SbI3ClF7 (space group P1) by PBE+D3(BJ) → theoretical E_g 1.60 eV
SnSiO4 (space group P-421m), (100) surface, 9.1 Å film by HSE06+D3(BJ)-ATM → electron affinity 5.03 eV
Mo3Ta2 (space group Fmmm, orthorhombic) by GGA-PBE → near-Fermi-level density of states (DOS, window half-width ≈ 0.2 eV) 0.578 states/eV per atom, Voigt–Reuss–Hill shear modulus 92.89 GPa, Young's modulus E in the Hill approximation 245.8 GPa
hexagonal diamond Sn (space group P63/mmc, hexagonal), (0001) slab, 7.7 Å film, hydrogen-capped by RPBE → ionization potential 4.57 eV